Computed values

Zn4MnTe4Se (I-4, No. 82) by r2SCAN+rVV10 => net magnetic moment μ 0.0 μB per atom
Gd3GaO6 (Cmc21) by r2SCAN (remark: the magnetic order is undecided) => net magnetic moment μ 0.0 μB per atom
Fe13Pt3 (Amm2) by r2SCAN => net magnetic moment μ 2.4 μB per atom
Zr5HgPb3 (P6_3/mcm, No. 193) by r2SCAN => net magnetic moment μ 0.0 μB per atom
Ti2ReB2 (P4/mbm, No. 127) by r2SCAN => net magnetic moment μ 0.0 μB per atom
Fe11Co5 (P4/mmm) by r2SCAN => net magnetic moment μ 2.4 μB per atom
Ag3SbTe3 (Pnma, No. 62) by r2SCAN+rVV10 => net magnetic moment μ 0.0 μB per atom
LiMnPO4 (Cc) by r2SCAN+U => net magnetic moment μ 0.0 μB per atom
diarsenic tetraiodide (P-1, No. 2) by r2SCAN+rVV10 => net magnetic moment μ 0.0 μB per atom
cubic tricobalt tetraselenide by r2SCAN+rVV10 (remark: the magnetic order is undecided) => net magnetic moment μ 0.0 μB per atom
BaSr4O5 (C2/m, No. 12) by r2SCAN+U => net magnetic moment μ 0.0 μB per atom
breithauptite (nickel antimonide) (P6_3/mmc, No. 194) by r2SCAN => net magnetic moment μ 0.0 μB per atom
ScB3O6 (Ibam) by r2SCAN => net magnetic moment μ 0.0 μB per atom
NaInO (Cmcm, No. 63) by r2SCAN => net magnetic moment μ 0.0 μB per atom
SrCaS2 (P4/mmm, No. 123) by r2SCAN => net magnetic moment μ 0.0 μB per atom
V3Te4Se2 (C2/m) by r2SCAN+rVV10 (remark: the magnetic order is undecided) => net magnetic moment μ 0.5 μB per atom